Crystal & Symmetry & Functional & Calculated minimum direct band gap [eV] \\
\hline
Sr$_{3}$CaO$_{4}$ & Pm$\bar{3}$m, #221 & DFT-r2SCAN & 3.823 \\